{"compound": "LaYGaSi", "space_group": "F4̄3m, cubic", "method": "PET-OMAD-S (machine-learned potential)", "elastic stiffness constant C11 [GPa]": 64.43, "elastic stiffness constant C12 [GPa]": 69.15, "elastic stiffness constant C44 [GPa]": 34.00}
{"compound": "NbNi₃", "space_group": "Pm3̄n, cubic", "method": "PET-OMAD-S (machine-learned potential)", "remark": "doubtful: the cell is unstable against strain in DFT", "elastic stiffness constant C11 [GPa]": 392.6, "elastic stiffness constant C12 [GPa]": 116.3, "elastic stiffness constant C44 [GPa]": -5.33}